DFT results

When TS3 (TaO(OH)₂-OTaO(OH)₂ + HF, Ta–O cleavage path, Ta₂O₅ cluster model, aq.) (6 further explicit waters, etchant at 1 mol/L, a path on which the metal first binds the new group; at this point: Ta-O breaks) is calculated with ωB97M-V/SMD//B3LYP-D4, the Ta(central)–O(leaving) Wiberg index is 0.05, the intrinsic atomic orbital partial charge on the central tantalum atom is 1.99 e and the IAO-derived partial atomic charge on the O being displaced is -0.78 e.